HSE06+rVV10 on r2SCAN+rVV10 geometries gives one Sn atom on free-standing graphene with a divacancy whose 4 rim atoms are replaced by N (remark: not checked against measurements; leaving the opening costs more) a barrier to pass through the sheet from where it lands of 3.17 eV.

transition-state theory on ωB97M-V//r2SCAN+rVV10 gives the reaction N-H* + Hf(NMe2)4 → N-Hf(NMe2)3* + HNMe2 (Hf(NMe2)4 = tetrakis(dimethylamido)hafnium) on amorphous Si$_3$N$_4$ with surface densities of 4.3 NH$_2$ and 4.3 NH per nm² (surface cell area 1.16 nm², p = 10 Pa) (remark: r2SCAN+rVV10 missed its lab check on sticking probabilities; crowded by its periodic images; its edge-sharing tetrahedra may be unusually reactive; one patch of a glass that a learned potential made; the slab has a lower form) a log10 of the reaction probability per collision (250 °C) of -1.5.

LDA predicts that wz-GaN:Mg,Ta with 25% Mg and 12.5% Ta as percentages of all cation sites (zero external stress, random alloy modelled by one Ga$_{30}$Mg$_{12}$Ta$_6$N$_{48}$ SQS) (remark: not checked against measurements) has an electromechanical coupling kt² of 6.1 %.

r2SCAN gives polar orthorhombic HfO$_2$ with Ti substituting for 6.25% of the cations (-1% biaxially strained (001) film, disorder represented by a single Hf$_{30}$Ti$_2$O$_{64}$ SQS, concerted polarization flip, polar and spacer layers exchanging roles) (remark: the same calculation in r2SCAN+rVV10 missed its lab check; real films switch at far lower fields) an intrinsic coercive field from the path's steepest slope (forward) of 16.8 MV/cm and an intrinsic coercive field from the path's steepest slope (backward) of 16.8 MV/cm.

HSE06-D3(BJ)//r2SCAN+rVV10 predicts that the reaction Si2H6(g) → SiH3* + SiH3* (dissociative adsorption) at two neighbouring rebonded atoms at a step's foot (bare Ge and bare Ge) on otherwise H-covered Si(001)-2×1 with rebonded SB steps (4.73 nm² cell) (remark: not checked against measurements) has an adsorption energy before reaction (negative if bound) of -0.64 eV and a reaction energy (from the separated reactants to the product) of -2.58 eV.

rev-vdW-DF2 predicts that the CH$_2$CHCCH$_2$ + O → CH$_2$CCHCH + OH reaction with all species adsorbed on Ru(10$\bar{1}$5) has a C-H distance in the transition state (breaking bond) of 1.35 Å, a H-O distance in the transition state (forming bond) of 1.27 Å, a magnitude of the transition state's imaginary frequency (rigid slab) of 1373 cm-1, a net Bader charge on the adsorbate in the transition state of -1.47 e and a zero-point correction to the forward barrier of -0.16 eV.

r2SCAN+rVV10 gives HfO$_2$:N in the monoclinic P21/c phase, N on 9.38% of the anion sublattice, compensating V_O on 4.69% of sites (σ = 0, Hf$_{32}$O$_{55}$N$_6$ supercell) a monoclinic angle of 98.7 degrees and a volume per cation site of 34.28 Å³.

transition-state theory on HSE06-D3(BJ)//r2SCAN+rVV10 predicts that the reaction Ge-H* + Ge2H6 → Ge-GeH3* + GeH4 on Ge(100)-2×1:H, with a single H on every dimer atom (surface cell area 1.28 nm², p = 10 Pa) (remark: r2SCAN+rVV10 missed its lab check on sticking probabilities; a lower path may exist; with estimated vibrations) has a log10 of the net rate per site in s⁻¹, ignoring competing reactions (150 °C) of -19.6, a log10 of the net rate per site in s⁻¹, ignoring competing reactions (250 °C) of -15.8, a log10 of the net rate per site in s⁻¹, ignoring competing reactions (350 °C) of -13.1 and a log10 of the net rate per site in s⁻¹, ignoring competing reactions (450 °C) of -11.2.

HSE06 predicts that Si-site Cd (CdSi) in low quartz (SiO$_2$) (most stable geometry for each charge state) (remark: the supercell may bias an open shell's anisotropy; not checked against measurements) has a transition level above the valence band top at a hydrostatic volume change of -1.5% (-1/-2) of 3.132 eV, a transition level above the valence band top at a hydrostatic volume change of +1.5% (-1/-2) of 3.149 eV, a transition level above the valence band top at -2% biaxial strain in the (001) plane (-1/-2) of 3.114 eV, a transition level above the valence band top at -1% strain under uniaxial stress along [100] in the most favourable orientation (-1/-2) of 3.143 eV and a transition level above the valence band top at +1% strain under uniaxial stress along [100] in the most favourable orientation (-1/-2) of 3.136 eV.

binary-encounter-Bethe (BEB) theory on Hartree-Fock orbitals with an ωB97M-V threshold gives gaseous Zr(SiMe3)Cl3 (name: trichloro(trimethylsilyl)zirconium) (remark: not checked against measurements; Hartree-Fock's electronic state may differ from DFT's) a total electron-impact ionization cross section at 70 eV of 24.7 Å², a total electron-impact ionization cross section at 100 eV of 23.8 Å², a total electron-impact ionization cross section at 200 eV of 18.5 Å², a total electron-impact ionization cross section at 500 eV of 10.7 Å² and a total electron-impact ionization cross section at 1000 eV of 6.41 Å².

r2SCAN+rVV10 predicts that the band of the bend of SiH bonded to Ge and two Si (2 modes per cell) at the reacting site after the step Si2H6(g) → Si2H5* + H* (at the two atoms of one dimer (bare Si and bare Ge)) on clean Si(001)-2×1 (2.4 nm² cell) (remark: the product may have lower forms) has a harmonic wavenumber of the band's lowest mode of 605 cm-1 and a harmonic wavenumber of the band's highest mode of 626 cm-1.

RPBE + Boltzmann transport predicts that Rh$_3$Ti (#221) (remark: the same calculation in r2SCAN missed its lab check) has a phonon-limited resistivity at 295 K of 13.8 μΩ cm, a phonon-limited resistivity at 373 K of 17.7 μΩ cm and a phonon-limited resistivity at 673 K of 32.4 μΩ cm.